DFT results

Ca4MgSe5 [R-3m] was studied in r²SCAN+rVV10, where its F_vib including zero-point energy at 50 K equals 29 meV per atom, its F_vib including zero-point energy at 100 K equals 25 meV per atom, its F_vib including zero-point energy at 200 K equals 6 meV per atom, its F_vib including zero-point energy at 298 K equals -24 meV per atom, its F_vib including zero-point energy at 600 K equals -160 meV per atom and its F_vib including zero-point energy at 1000 K equals -400 meV per atom. Holes in Ca6Si2NF [Fm-3m] was studied in HSE06+SOC, where its Seebeck coefficient S at T = 900 K and doping concentration 1e+18 cm⁻³ equals 328 μV/K, its Seebeck coefficient S at T = 900 K and doping concentration 1e+19 cm⁻³ equals 386 μV/K, its Seebeck coefficient S at T = 900 K and doping concentration 1e+20 cm⁻³ equals 205 μV/K and its Seebeck coefficient S at T = 900 K and doping concentration 1e+21 cm⁻³ equals 79 μV/K. Within r²SCAN, CuMoO4 [P-1] (at 300 K) is found to have a median phonon MFP for thermal transport of 23 nm, a median group velocity of heat-carrying phonons of 2.9 km/s and a median phonon lifetime (heat-carrying modes) of 7.3 ps. Within r²SCAN+U, MnInCrO4 [Imma] is found to have a root-mean-square displacement of Mn along one axis at 0 K of 0.043 Å, a root-mean-square displacement of In along one axis at 0 K of 0.033 Å, a root-mean-square displacement of Cr along one axis at 0 K of 0.036 Å and a root-mean-square displacement of O along one axis at 0 K of 0.052 Å. Within r²SCAN+SOC, Zr2Pd2AlSb [I-42d] (remark: The undoped crystal's own electrons and holes change the coefficient by 10 μV/K or more up to 10¹⁹ per cm³ at 600 K and up to 10²⁰ at 900 K, and the second set's often at heavier doping and lower temperature too. Those values, of which some even have their sign reversed, hang on the gap, and on giving electrons and holes the same relaxation time. HSE06 gives these bands a gap of 0.79 eV) is found to have a ratio of electrical conductivity to relaxation time at 600 K without doping of 0.025 ×10¹⁸ per Ω m s and a ratio of electrical conductivity to relaxation time at 900 K without doping of 0.39 ×10¹⁸ per Ω m s. Within r²SCAN, YZr4O9 [P1] is found to have a net magnetic moment μ of 0.1 μ_B/atom. palladium(IV) oxide [R-3m] (600 K) was studied in r²SCAN+rVV10, where its wavenumber below which vibrational modes carry 50% of the heat current equals 139 cm^-1 and its wavenumber below which vibrational modes carry 90% of the heat current equals 251 cm^-1. Within r²SCAN+rVV10, BaIn2Se2S2 [Cccm] (600 K) is found to have a frequency at which the normalised accumulated lattice thermal conductivity for 100 nm crystallites reaches 50% of 35 cm^-1 and a frequency at which the normalised accumulated lattice thermal conductivity for 100 nm crystallites reaches 90% of 108 cm^-1.